{"formula": "LuAP (LuAlO3)", "sg": "Imma", "case": "Ge dopant on an Al site (GeAl), 1 of 8 replaced", "xc": "HSE06", "remark": "doubtful: it includes the strain energy of another functional's geometry", "substitution energy E_sub [eV]": 7.7}
{"formula": "La2AsSe", "sg": "Pmmn", "case": "Ge dopant on an As site (GeAs), 1 of 8 replaced", "xc": "SevenNet-0 (machine-learned potential)", "substitution energy E_sub [eV]": 1.5}
{"formula": "Hf3Zr2TiN6", "sg": "P-3m1", "case": "S substituting for N (site 2 of 3), 1 in 24", "xc": "HSE06", "remark": "doubtful: it includes the strain energy of another functional's geometry", "substitution energy E_sub [eV]": 2.6}
{"formula": "PdSn5", "sg": "Fmmm", "case": "Zn substituting for Pd, 1 in 4", "xc": "r²SCAN", "remark": "doubtful", "substitution energy E_sub [eV]": 1.3}
{"formula": "AgPtNb6", "sg": "Pm-3", "case": "Cu dopant on a Pt site (CuPt), 1 of 4 replaced", "xc": "PBEsol", "substitution energy E_sub [eV]": 2.1}
{"formula": "CuPd2Y3", "sg": "P-3m1", "case": "Li dopant on a Pd site (LiPd) (site 3 of 3), 1 of 12 replaced", "xc": "r²SCAN", "substitution energy E_sub [eV]": 1.8}
{"formula": "AlCo3Sc2", "sg": "R-3m", "case": "Si dopant on an Al site (SiAl), 1 of 4 replaced", "xc": "HSE06", "remark": "doubtful: it includes the strain energy of another functional's geometry", "substitution energy E_sub [eV]": -1.2}
{"formula": "Tl2Cd3Sb3", "sg": "P-1", "case": "Se dopant on a Sb site (SeSb) (next to 3 Cd and 1 Sb), 1 of 12 replaced", "xc": "MACE-MPA-0 (machine-learned potential)", "substitution energy E_sub [eV]": -0.6}
{"formula": "Cr3Ge", "sg": "Pm-3n", "case": "Ni dopant on a Cr site (NiCr), 1 of 24 replaced", "xc": "r²SCAN", "substitution energy E_sub [eV]": 0.6}
{"formula": "arsenic triselenide (As2Se3)", "sg": "C2/m", "case": "Na dopant on an As site (NaAs) (6-fold site), 1 of 12 replaced", "xc": "optB88-vdW", "remark": "doubtful: it includes the strain energy of another functional's geometry", "substitution energy E_sub [eV]": -0.4}
{"formula": "In2Ca5", "sg": "C2/c", "case": "Zn dopant on an In site (ZnIn), 1 of 8 replaced", "xc": "r2SCAN+SOC", "remark": "doubtful: it includes the strain energy of another functional's geometry", "substitution energy E_sub [eV]": 1.3}
{"formula": "Sn2Pb8Se5Te5", "sg": "P1", "case": "Cl dopant on a Te site (ClTe) (site 2 of 5), 1 of 10 replaced", "xc": "PET-MAD-S 1.6 (machine-learned potential)", "substitution energy E_sub [eV]": -0.8}
{"formula": "Pd2Sb", "sg": "Cc", "case": "As dopant on a Sb site (AsSb) (9-fold site), 1 of 12 replaced", "xc": "PBEsol", "substitution energy E_sub [eV]": 0.2}
{"formula": "B2 CuPd", "case": "Ta dopant on a Cu site (TaCu), 1 of 16 replaced", "xc": "r2SCAN+SOC", "remark": "doubtful: it includes the strain energy of another functional's geometry", "substitution energy E_sub [eV]": -1.9}
{"formula": "Ti2WAl", "sg": "Fm-3m", "case": "Zr substituting for Ti, 1 in 16", "xc": "r2SCAN+SOC", "substitution energy E_sub [eV]": 0.5}
{"formula": "LiNbO2", "sg": "P63/mmc", "case": "Ge substituting for Li, 1 in 8", "xc": "HSE06", "remark": "doubtful: it includes the strain energy of another functional's geometry", "substitution energy E_sub [eV]": 7.6}
{"formula": "GaCd2CuS4", "sg": "Cm", "case": "Sn dopant on a Ga site (SnGa), 1 of 4 replaced", "xc": "r²SCAN", "substitution energy E_sub [eV]": 1.4}
{"formula": "WNbHfC3", "sg": "P3m1", "case": "Ti dopant on a Hf site (TiHf), 1 of 4 replaced", "xc": "PBEsol", "remark": "doubtful: the cells may differ in a second way, such as a distortion that only some of them made, so their differences needn't come from the stated change", "substitution energy E_sub [eV]": 0.0}
{"formula": "Mn5Si3-type Zr5Si3", "sg": "P6_3/mcm", "case": "Sn dopant on a Si site (SnSi), 1 of 12 replaced", "xc": "OFR2", "remark": "doubtful: it includes the strain energy of another functional's geometry", "substitution energy E_sub [eV]": 0.9}
{"formula": "ZrY2CaAs4", "sg": "P2/m", "case": "Na dopant on a Ca site (NaCa), 1 of 4 replaced", "xc": "HSE06", "substitution energy E_sub [eV]": 2.6}
{"formula": "Cd5STe4", "sg": "Cm", "case": "Se dopant on a Te site (SeTe) (site 4 of 4), 1 of 12 replaced", "xc": "PBEsol", "substitution energy E_sub [eV]": -0.3}
{"formula": "germanium-III", "case": "substitutional Pd impurity (PdGe) (site 1 of 2), 1 of 48 replaced", "xc": "LDA", "remark": "doubtful: it includes the strain energy of another functional's geometry", "substitution energy E_sub [eV]": 0.8}
{"formula": "AlZn2Rh4Ti", "sg": "P4/mmm", "case": "vanadium dopant on a Ti site, 1 of 4 replaced", "xc": "r2SCAN+SOC", "substitution energy E_sub [eV]": 1.3}
{"formula": "beta-cadmium oxalate", "case": "Ge dopant on a C site (GeC), 1 of 8 replaced", "xc": "r²SCAN", "substitution energy E_sub [eV]": 0.9}
{"formula": "Al4P3As", "sg": "P3m1", "case": "Sb dopant on an As site (SbAs), 1 of 4 replaced", "xc": "r2SCAN+rVV10", "remark": "doubtful: it includes the strain energy of another functional's geometry", "substitution energy E_sub [eV]": 1.3}
{"formula": "CoV3", "sg": "Pm-3n", "case": "Zn dopant on a vanadium site (Zn_{V}), 1 of 24 replaced", "xc": "PBEsol", "substitution energy E_sub [eV]": 0.8}
{"formula": "nickel monoaluminide (NiAl)", "sg": "P-3m1", "case": "In dopant on an Al site (InAl) (next to 9 Al and 3 Ni), 1 of 27 replaced", "xc": "TM", "remark": "doubtful: it includes the strain energy of another functional's geometry", "substitution energy E_sub [eV]": 1.2}
{"formula": "SnGeTe2", "sg": "C2", "case": "Bi dopant on a Sn site (BiSn) (site 2 of 3), 1 of 9 replaced", "xc": "PBEsol", "remark": "doubtful", "substitution energy E_sub [eV]": 0.6}
{"formula": "W4BaO12", "sg": "Im-3m", "case": "Ti dopant on a W site (TiW), 1 of 8 replaced", "xc": "r²SCAN", "remark": "doubtful", "substitution energy E_sub [eV]": -2.1}
{"formula": "HgCu2SiSTe3", "sg": "Cm", "case": "In dopant on a Hg site (InHg), 1 of 4 replaced", "xc": "r²SCAN", "substitution energy E_sub [eV]": 0.0}
{"formula": "B2 InRh", "case": "Bi dopant on an In site (BiIn), 1 of 16 replaced", "xc": "PBEsol", "substitution energy E_sub [eV]": 1.7}
{"formula": "vanadium monoselenide (VSe)", "sg": "Cmcm", "case": "Ta dopant on a vanadium site (Ta_{V}), 1 of 16 replaced", "xc": "HSE06", "remark": "doubtful: it includes the strain energy of another functional's geometry", "substitution energy E_sub [eV]": 2.8}